Task: estimate the r2SCAN+U result for BaCoO$_5$Y$_2$ in P2$_1$/c.
Answer: ρ$_{calc}$ 6.06 g/cm^3 and ΔE vs. competing phases -2 meV/atom

Task: estimate the r2SCAN+rVV10 with the gap of HSE06, with independent particles result for Ag$_2$HgSSe$_3$Si in Cm.
Answer: maximum principal index of refraction at λ = 1550 nm 2.92

Q: What does Boltzmann equation in r2SCAN give for Hg$_3$S$_2$Se in Cc?
A: The mean fractional phonon linewidth ⟨Γ/ω⟩ at T = 300 K from r²SCAN is 12.3 %.

Task: estimate the r2SCAN+rVV10 result for PaSc in P$\bar{6}$m2.
Answer: rigidity modulus 44 GPa and Young's modulus 110 GPa

Task: estimate the r²SCAN result for Na2O in Fm-3m.
Answer: magnetization M 0.00 μB/atom

Task: estimate the r²SCAN result for GaMg$_3$Ni$_2$ in Fd$\bar{3}$m.
Answer: r2SCAN λ⟨ω²⟩ with spin-orbit correction where applied 98 meV² and logarithmically averaged phonon energy ħω_log 19.9 meV

Task: estimate the r²SCAN result for Ca$_2$Ga$_3$Ru in P6$_3$/mmc.
Answer: rigidity modulus 48 GPa and Young's modulus 118 GPa

Q: What does r²SCAN give for B$_4$Dy$_2$Fe$_5$ in Fmmm?
A: The ρ$_{calc}$ is 8.27 g/cm^3, the ΔE vs. competing phases is 52 meV/atom and the density of states at the Fermi energy is 0.28 per eV per atom.

Task: estimate the r2SCAN+rVV10 result for Be$_2$P$_4$SiSn in I$\bar{4}$.
Answer: ρ$_{calc}$ 3.31 g/cm^3, ΔE vs. competing phases 15 meV/atom and cohesive energy 4.14 eV per atom

Q: What does an optimally tuned hybrid (PBE-based) give for ilmenite-type LiAsO3 in R-3?
A: The SR exact-exchange weight from optimal tuning is 27.0 % and the spread Ω of the Wannier function used in the optimal tuning is 0.82 Å².

Q: What does r2SCAN+rVV10 give for In$_4$SSe$_3$ in R3m?
A: The volume is 28.7 Å^3/atom.

Q: What does r2SCAN+U give for ScCrTeO6 in P-31c?
A: The bulk modulus B$_0$ is 179 GPa.

Task: estimate the anisotropic Eliashberg theory in r2SCAN result for Bi$_2$Sc$_3$Se in Fddd.
Answer: r2SCAN superconducting critical temperature from the anisotropic Eliashberg equations 0.0 K

Task: estimate the r²SCAN result for Ti5GeSi2 in Cmcm.
Answer: magnetization M 0.00 μB/atom

Task: estimate the Boltzmann equation in r2SCAN result for Ag$_2$AlGaS$_4$ in I$\bar{4}$.
Answer: fraction of the phonon thermal conductivity carried by interband tunneling at 300 K (r2SCAN BTE) 13.00 %, κ$_L$,max/κ$_L$,min (r2SCAN, 300 K) 1.25, lattice thermal conductivity along the least conductive direction at 300 K (r2SCAN) 0.83 W m⁻¹ K⁻¹, mean fractional phonon linewidth ⟨Γ/ω⟩ at T = 300 K from r²SCAN 3.8 % and average lattice thermal conductivity at 300 K from the Boltzmann transport equation with r2SCAN 0.97 W m⁻¹ K⁻¹

Task: estimate the r²SCAN result for a Ho$_2$Rh$_3$Sn$_5$(010) slab in Cmc2$_1$.
Answer: surface energy γ 1.03 J/m²

Q: What does BSE on r2SCAN give for FMg$_2$N in I4$_1$/amd?
A: The fluorine K-edge XANES linear dichroic signal is 2.40 Mb and the E$_{CBM}$ − E$_{peak}$ for the first F K-edge XANES peak (BSE) is -0.6 eV.

Task: estimate the r²SCAN result for GaPtTi in P6$_3$/mmc.
Answer: maximum local magnetic moment 0.42 μ_B, magnetization 0.00 T, magnitude of the spin polarisation of the Fermi-level density of states 0.00 % and energy change from FM to the most stable non-FM ordering -11 meV per magnetic atom

Task: estimate the r2SCAN+rVV10 result for BiLi in Fm$\bar{3}$m.
Answer: magnetization M 0.00 μB/atom

Q: What does r2SCAN+rVV10 give for a S$_6$Sb$_3$Y(001) slab in P2$_1$/m?
A: The ionization energy is 6.00 eV.

Task: estimate the r2SCAN+rVV10 result for CdCu$_2$PbSTe$_3$ in Cm.
Answer: volume 28.1 Å^3/atom

Task: estimate the r²SCAN result for Si$_3$Ti$_2$ in Fmmm.
Answer: volume 14.6 Å^3/atom

Q: What does the Boltzmann equation for a metal (r2SCAN, scaled by Ziman's formula, with PBEsol's spin-orbit correction) give for Hf2MoIn in P4/mmm?
A: The electrical resistivity due to phonon scattering at 77 K in the Ziman approximation, using r2SCAN with any correction for spin-orbit interaction is 5.62 μΩ cm.

Task: estimate the r2SCAN+rVV10 result for an As$_2$InNi$_7$(116) slab in I4/mmm (spin-paired calculation).
Answer: surface energy γ 1.67 J/m²